DFT results

At the r2SCAN+rVV10 level, a C atom (in C8H12Pt; bonded to 3 C) of reacted Pt(MeCp)Me3 (split into C9H15Pt (on N and Si) and H (on N)) on adsorbate-free β-Si3N4(0001) (coverage 0.67 per nm²) (remark: the surface is metastable, as it has a lower form; other products may be lower) shows a length of the shortest carbon–carbon bond of 1.35 Å, a largest bonded C–C distance of 1.51 Å and a height relative to the topmost heavy atom of the surface before adsorption of 1.9 Å.